- La2CuTiO6 (space group Fm-3m): GGA-PBEsol volume 12 Å³/atom
- RuNiSi2 (space group P4/mmm): SevenNet-l3i5 (machine-learned potential) formation energy -0.5 eV/atom
- sodium bismuthate (NaBiO3) (space group R3c), started as Cc: LDA energy relative to the R-3c structure -15.48 meV/atom
- C15 YIr2 (space group Fd-3m), -1.5% biaxial strain in the (001) plane, other dimensions held: r²SCAN density of states within about 0.2 eV of the Fermi level 0.541 states/eV per atom, energy relative to the unstrained cell 12.45 meV/atom, mean in-plane stress, positive in tension -7.723 GPa
- Mo2SSe2Te (space group P2_1/m), -1.2% biaxial strain in the (001) plane: r²SCAN+D3(BJ) volume 21 Å³/atom
- Bi3TeSe2 (space group P-3m1): GFN1-xTB (tight binding) bulk modulus 56 GPa
- zinc-blende SnC (space group F-43m): GW (G0W0 from PBE) calculated band gap 1.3 eV
- RbYOTe (space group Pmm2), -0.75% biaxial strain in the (001) plane: GGA-PBEsol energy relative to the unstrained cell 0.638 meV/atom, mean in-plane stress, positive in tension -0.390 GPa
- V2CSi (space group Pmmn), at 3 GPa: r²SCAN lattice constant a 2.925 Å, lattice constant b 3.965 Å, lattice constant c 8.024 Å, density 5.066 g/cm³, mean distance to the nearest neighbour 2.128 Å, mean distance from the V site to its first shell of neighbours 2.185 Å
- Co2PtNiSi4 (space group Pm), -3% biaxial strain in the (001) plane: GGA-PBEsol lattice constant a 4.989 Å, lattice constant b 3.227 Å, lattice constant c 5.960 Å, density 8.376 g/cm³, mean distance to the nearest neighbour 2.260 Å, shortest distance from Co to its first shell of neighbours 2.203 Å
- GeSi5C5Sn (space group R3): GGA-PBE lattice constant a 5.728 Å, lattice constant c 16.31 Å, density 4.210 g/cm³, mean distance to the nearest neighbour 1.959 Å, shortest distance from Sn to its first shell of neighbours 2.219 Å, longest distance from Sn to its first shell of neighbours 2.258 Å
- Er3Ni6Al2 (space group Im-3m): GGA-PBE (remark: 4f levels left out) calculated gap between filled and empty bands at the mesh's k-points, which can be wider than the band gap (0 if under 0.1 eV) 0.00 eV